DFT results

* an O vacancy with added N near the interface of amorphous SiO2 on amorphous InGaZnO4 (model 2), 1.2 Å into the amorphous InGaZnO4 from interface 1: HSE06 (remark: one site in one model) total spin moment in charge state 0 1 μ_B, shortest bond distance from the N atom, to a neighbouring Zn, charge state 0 1.903 angstrom, partial charge of the nitrogen atom from intrinsic atomic orbitals, charge state 0 -1.03 e, largest Hirshfeld atomic magnetic moment, on N, in charge state 0 0.82 μ_B
* CH₂NH* on Si-terminated Mo₃Si(110): optB88-vdW//rev-vdW-DF2 (remark: the same calculation in rev-vdW-DF2 missed its lab check on binding energies) harmonic-oscillator adsorption free energy at 10 Pa, 200 °C -0.29 eV, harmonic-oscillator adsorption free energy at 10 Pa, 300 °C -0.02 eV, harmonic-oscillator adsorption free energy at 10 Pa, 400 °C 0.25 eV
* the aqueous reaction HF + SiF3(OP(O)(OH)2) → SiF4 + H3PO4, undissociated molecules at 1 mol/L in pure water, no explicit solvent: DLPNO-CCSD(T)/CBS//B3LYP-D4 plus ωB97M-V/SMD solvation (remark: checked against only a few measurements; the continuum hydrates HF too weakly) free energy of reaction ΔGr (T = 25 °C) -36.9 kJ mol⁻¹
* SnS-type SnSe monolayer, biaxial strain of +4%, optimized from a polar starting geometry: HSE06 on r²SCAN+rVV10 geometries (remark: not checked against measurements) valence band maximum relative to the vacuum above (at 0.76 of the way from Γ to X) -5.207 eV, conduction band minimum relative to the vacuum above (at 0.80 of the way from Γ to X) -3.278 eV
* ZrF4 adsorbed on α-cristobalite SiO2(101) with 4.9 single silanols per nm², coverage 0.61 per nm², intact: r²SCAN+rVV10 deformation energy of the surface 0.43 eV, adsorbate preparation energy 0.62 eV, ΔE_int of the deformed adsorbate and slab -2.66 eV, adsorption energy contribution from nonlocal vdW correlation -0.23 eV, zero-point vibrational energy difference upon adsorption 0.03 eV, harmonic wavenumber of the highest-frequency adsorbate mode 691 cm^-1
* a-In-Zn-O (cation ratio In:Zn = 1:3), O atom (bonded to 3 In and 1 Zn at 1.98 to 2.40 Å), quenched sample no. 1, free of defects: LAK on r²SCAN geometries (remark: such values missed their lab check; a learned potential made the glass) ¹⁷O C_Q -0.95 MHz
* cubic Al (aluminum) (space group No. 225), suspended (110)-oriented film, 2.96 nm in thickness,, 21-atomic-layer-thick film: RPBE on rescaled r²SCAN geometries density of states at the Fermi level 0.453 states/(eV atom)
* reaction Ru(EtCp)2* + H* → Ru(EtCp)* + EtCpH* on Ru(0001) precovered with 5.0 H per nm², 1.59 nm² cell, EtCpH: 1-ethylcyclopentadiene: rev-vdW-DF2 (remark: this method missed its lab check on clean surfaces' barriers; the search may have missed a lower arrangement of the layer; only an estimate, as no saddle converged) activation energy Ea (reference: reactants adsorbed separately) 1.94 eV
* gas-phase dissociation GaMe2(AsH3) → GaMe2 + AsH3: CCSD(T)//ωB97X-D3(BJ) (remark: not checked against measurements) bond strength (BDE, 0 K) 0.20 eV
* (2×1)-reconstructed silicon (100) surface with one fluorine atom bonded to each dimer atom, one impact of a neutral 15 eV Ar atom, incident along the normal, aimed at a point 0.1 Å from the highest atom, which is F, on a line that passes 0.11 Å from F 1.5 Å above the top and 0.60 Å from Si at the top, slab at 0 K, depths below the host's highest atom, negative above it: r²SCAN molecular dynamics (remark: the total energy wasn't well conserved; one trajectory, not a mean) slab kinetic energy at 111.6 fs 5.56 eV, slab kinetic energy at 153.6 fs 4.45 eV, slab kinetic energy at 237.6 fs 5.78 eV, slab kinetic energy at 279.6 fs 4.77 eV, slab kinetic energy at 321.6 fs 4.27 eV, slab kinetic energy at 399.6 fs 3.97 eV
* zinc-blende aluminum phosphide (space group No. 216), In replacing Al, neutral defects at 1e20 cm⁻³: r²SCAN + T-matrix and Boltzmann transport (remark: this method missed its lab check) mean inverse phonon lifetime at 1 THz from the defect mass difference alone 0.44 ns⁻¹, mean inverse phonon lifetime at 1.5 THz from the defect mass difference alone 3.3 ns⁻¹, mean inverse phonon lifetime at 2 THz from the defect mass difference alone 22 ns⁻¹, mean inverse phonon lifetime at 3 THz from the defect mass difference alone 220 ns⁻¹, mean inverse phonon lifetime at 4 THz from the defect mass difference alone 74 ns⁻¹, mean inverse phonon lifetime at 6 THz from the defect mass difference alone 56 ns⁻¹
* supported Mo_3 cluster on a single layer of WSe₂, putative global minimum, unreacted with the surface: rev-vdW-DF2 (remark: the same calculation in r2SCAN+rVV10 missed its lab check; a cluster changed between flat and heaped in this method; the flat form isn't level) energy released per atom when isolated adatoms aggregate into the cluster (positive if exothermic) 2.28 eV, E_f/atom, referenced to the bulk metal 3.63 eV, average energy per atom needed to remove all atoms of the cluster from the surface to vacuum as free atoms 3.13 eV